[r²SCAN+D3(BJ)-ATM] CdSiN2 [I-42d]: lowest zone-centre optic mode frequency (negative when imaginary) = 127.5 1/cm, mean clamped-ion dielectric constant = 5.330, orientationally averaged refractive index in the long-wavelength limit = 2.309, optical anisotropy Δn (ne − no) = -0.063
[DFT (PBEsol)] CsRb2MgBr5 [Immm], (100) biaxial strain, ε = -0.75%: lowest zone-centre optic mode frequency (negative when imaginary) = 35.65 1/cm, mean clamped-ion dielectric constant = 2.909, orientationally averaged refractive index in the long-wavelength limit = 1.706
[r2SCAN meta-GGA] lanthanum indate [P6_3/mmc], uniaxial strain ∥ [11-20]: -2%: lowest zone-centre optic mode frequency (negative when imaginary) = 69.32 1/cm, mean clamped-ion dielectric constant = 4.175, orientationally averaged refractive index in the long-wavelength limit = 2.043
[rVV10] SnWS2Te2 [P3m1]: lowest zone-centre optic mode frequency (negative when imaginary) = 13.79 1/cm
[DFT (PBEsol)] LaAl2LuO6 [P3m1]: lowest zone-centre optic mode frequency (negative when imaginary) = 53.03 1/cm, mean clamped-ion dielectric constant = 4.400, orientationally averaged refractive index in the long-wavelength limit = 2.098, optical anisotropy Δn (ne − no) = -0.097
[DFT (PBEsol)] Rb2Ca2SbBi [P4mm]: lowest zone-centre optic mode frequency (negative when imaginary) = 44.15 1/cm, mean clamped-ion dielectric constant = 6.619, orientationally averaged refractive index in the long-wavelength limit = 2.573
[r2SCAN meta-GGA] TiSi2C3 [P6_3mc], uniaxial strain ∥ [0001]: +1%: lowest zone-centre optic mode frequency (negative when imaginary) = 56.12 1/cm, lattice thermal conductivity at 300 K, averaged over x, y and z = 125.4 W/(m K), phonon thermal conductivity perpendicular to the c-axis at 300 K = 161.4 W/(m K), κL along the c axis at 300 K = 53.28 W/(m K), average lattice thermal conductivity of the isotopically pure crystal at 300 K = 141.2 W/(m K)
[r2SCAN meta-GGA] RbLiCdO2 [C2/m]: lowest zone-centre optic mode frequency (negative when imaginary) = 49.32 1/cm, mean clamped-ion dielectric constant = 3.534, orientationally averaged refractive index in the long-wavelength limit = 1.880
[HSE06 hybrid DFT] CsH2N [Cm], -1% biaxial strain in the (100) plane: lowest zone-centre optic mode frequency (negative when imaginary) = 58.92 1/cm
[r²SCAN+D3(BJ)] magnesium selenide [P4_2/mnm], (100) biaxial strain, ε = +1.6%: lowest zone-centre optic mode frequency (negative when imaginary) = 33.36 1/cm, mean clamped-ion dielectric constant = 4.162, orientationally averaged refractive index in the long-wavelength limit = 2.040; vs experimental value: unstrained MgSe (rock salt, Fm-3m): electronic permittivity = 5.9, refractive index = 2.44 (at 589 nm)
[HSE06 hybrid DFT] Ga2AlBP4 [P3m1], (10-10) biaxial strain, ε = +1.5%: lowest zone-centre optic mode frequency (negative when imaginary) = 74.96 1/cm
[DFT-LDA] SrSnBr6 [Fm-3m]: lowest zone-centre optic mode frequency (negative when imaginary) = -36.79 1/cm, optical anisotropy Δn (ne − no) = 0.000
[MACE-MPA-0 (machine-learned potential)] SrRhSn [P4/nmm]: lowest zone-centre optic mode frequency (negative when imaginary) = 69.52 1/cm
[DFT (PBEsol)] AlSiCN [P3m1], (0001) biaxial strain, ε = +2.4%: lowest zone-centre optic mode frequency (negative when imaginary) = 246.0 1/cm, mean clamped-ion dielectric constant = 5.922, orientationally averaged refractive index in the long-wavelength limit = 2.433, optical anisotropy Δn (ne − no) = -0.023
[DFT (PBEsol)] Ni5CuAl4 [P4/mmm]: lowest zone-centre optic mode frequency (negative when imaginary) = 96.87 1/cm, phonon contribution to the basal-plane electrical resistivity at 300 K = 5.912 uOhm cm, phonon-induced electrical resistivity in the c direction at 300 K = 8.958 uOhm cm, electron-phonon interaction constant lambda = 0.207, average distance an electron travels between collisions at 300 K = 17.06 nm
[rigid-ion Morse (force field)] Ruddlesden-Popper strontium orthotitanate, (110) biaxial strain, ε = +1%: lowest zone-centre optic mode frequency (negative when imaginary) = 102.4 1/cm
[PET-OMat-S (machine-learned potential)] WCo2B4 [Immm]: lowest zone-centre optic mode frequency (negative when imaginary) = 140.4 1/cm
[DFT (PBEsol)] MgCd2Zn2Se5 [I-4m2], with the lattice vectors of MgHg2Zn2Se5: lowest zone-centre optic mode frequency (negative when imaginary) = 35.92 1/cm
[N12] ordered Mg0.5Cd0.5S [R-3m]: lowest zone-centre optic mode frequency (negative when imaginary) = 62.18 1/cm
[r²SCAN+D3(BJ)] CdPSe3 [R-3]: lowest zone-centre optic mode frequency (negative when imaginary) = 29.50 1/cm
[PBEsol+D3] rubidium magnesium chloride [Pm-3m], (110) biaxial strain, ε = +1%: lowest zone-centre optic mode frequency (negative when imaginary) = 78.57 1/cm
[DFT (PBEsol)] AlB4N5 [Imm2], (001) biaxial strain, ε = +2%: lowest zone-centre optic mode frequency (negative when imaginary) = 299.4 1/cm, lattice thermal conductivity at 300 K, averaged over x, y and z = 152.4 W/(m K), average lattice thermal conductivity of the isotopically pure crystal at 300 K = 171.3 W/(m K)
[DFT (PBEsol)] LaFe2Si2 [I4/mmm]: lowest zone-centre optic mode frequency (negative when imaginary) = 145.5 1/cm
[r2SCAN meta-GGA] RhSn2 [Fm-3m]: lowest zone-centre optic mode frequency (negative when imaginary) = 140.8 1/cm